First-principles data

formula  space group  theory  result
C8H6N2  P212121, No. 19  r²SCAN+rVV10 shifted to the HSE06 gap  refractive index along the a axis at 589 nm 1.68; refractive index at 589 nm for light polarized along b 2.12; c-axis refractive index at 589 nm 2.09
CsAgIrF6  C2, No. 5  r²SCAN shifted to the HSE06 gap  RI at 589 nm (4° from the c axis) 1.53; index of refraction at 589 nm approximately perpendicular to the bc-plane 1.74; refractive index at 589 nm for light polarized along b 2.01
K2LiAlP2  Ibam, No. 72  r²SCAN shifted to the HSE06 gap  refractive index along the a axis at 589 nm 2.56; refractive index at 589 nm for light polarized along b 2.55; c-axis refractive index at 589 nm 2.65
CsBi(CO3)2  C2/c  r²SCAN shifted to the HSE06 gap  RI at 589 nm (17° from the c axis) 1.73; refractive index at 589 nm for light polarized along b 1.78; index of refraction at 39° to the a-axis for a wavelength of 589 nm 1.82
BaCuPS4  I-4  r²SCAN+rVV10 shifted to the HSE06 gap  refractive index at 589 nm (E ⊥ c) 2.48; c-axis refractive index at 589 nm 2.25
K3Na2RhF9  C2/m, No. 12  r²SCAN shifted to the HSE06 gap  index of refraction at 19° to the a-axis for a wavelength of 589 nm 1.48; principal refractive index at 589 nm (3° from b) 1.55; RI at 589 nm (20° from the c axis) 1.63
LaAcO2Te  I4mm, No. 107  r²SCAN shifted to the HSE06 gap  refractive index at 589 nm (E ⊥ c) 2.62; c-axis refractive index at 589 nm 2.44
Li3TbDy2S6  C2/m, No. 12  r²SCAN shifted to the HSE06 gap  refractive index at 589 nm normal to the ab plane 2.37; refractive index at 589 nm for light polarized along b 2.48; refractive index along the a axis at 589 nm 2.48
RbGdMnS3  Cmcm, No. 63  r²SCAN+rVV10 shifted to the HSE06 gap  refractive index along the a axis at 589 nm 2.34; refractive index at 589 nm for light polarized along b 2.12; c-axis refractive index at 589 nm 2.37
In2SBr  C2/m, No. 12  r²SCAN+rVV10 shifted to the HSE06 gap  refractive index at 589 nm for light polarized along b 2.83; index of refraction at 44° to the a-axis for a wavelength of 589 nm 2.88; RI at 589 nm (39° from the c axis) 3.43
Rb2U3WO12  C2/m, No. 12  r²SCAN+U shifted to the HSE06 gap  RI at 589 nm (21° from the c axis) 2.02; index of refraction at 55° to the a-axis for a wavelength of 589 nm 2.03; refractive index at 589 nm for light polarized along b 2.03
Ag3Cu2PuO6  C2/m, No. 12  r²SCAN shifted to the HSE06 gap  index of refraction at 41° to the a-axis for a wavelength of 589 nm 2.45; RI at 589 nm (26° from the c axis) 2.74; refractive index at 589 nm for light polarized along b 2.98